Calculated properties

Ge(SeO3)2 (space group P21/c)
functional: r2SCAN meta-GGA
K<sub>0</sub>: 44 GPa

ReCO4N3H6 (space group P-1)
functional: r2SCAN+rVV10
K<sub>0</sub>: 21 GPa

TiCr<sub>6</sub>P<sub>4</sub> (space group P-6m2)
functional: r2SCAN meta-GGA
K<sub>0</sub>: 144 GPa

CaMgAg<sub>2</sub> (space group P4/mmm)
functional: r2SCAN meta-GGA
K<sub>0</sub>: 52 GPa